Compound & Symmetry & System & Theory & Remark & Surface formation energy [J m-2] \\
\hline
Ba2Ta2O7 & C2/m & (110) surface, 18.6 Å film & DFT-PBEsol & - & 0.4 \\
Au$_2$In$_2$SnBi(11-20) surface & #160 & 4.6 Å thin film & DFT-PBEsol & - & 0.6 \\
Ta$_2$CN(11-20) surface & #156 & 4.8 Å thin film & DFT (LDA) & doubtful: it includes the strain energy of another functional's geometry & 1.9 \\
AgCu$_5$(010) surface & #65 & 16.4 Å thin film & EAM (force field) & - & 1.5 \\
Rb$_2$KRhF$_6$(110) surface & #225 & 9.4 Å thin film & SevenNet-l3i5+D3(BJ) (machine-learned potential) & - & 0.5 \\
BaAl2Te4 & P4/nbm & (101) surface, 13.1 Å film & DFT-r2SCAN & - & 0.5 \\
Ga$_3$AlPAs$_3$(11-20) surface & #156 & 5.9 Å thin film & DFT-PBEsol & - & 0.7 \\
AuPd$_2$InSn$_2$(10-10) surface & #164 & 11.9 Å thin film & r2SCAN+SOC & doubtful: it includes the strain energy of another functional's geometry & 0.6 \\
Fe$_4$Co$_5$(100) surface & #139 & 8.4 Å thin film & DFT (LDA) & doubtful: it includes the strain energy of another functional's geometry & 3.4 \\
Nb$_5$GaSn$_2$(010) surface & #15 & 10.6 Å thin film & rev-vdW-DF2 & doubtful: it includes the strain energy of another functional's geometry & 2.0 \\
MgRh3In2 & Cmmm & (010) surface, 13.4 Å film & DFT-r2SCAN & - & 1.6 \\
PtCu2Al & I-4m2 & (100) surface, 5.6 Å film & r2SCAN+SOC & doubtful: it includes the strain energy of another functional's geometry & 1.8 \\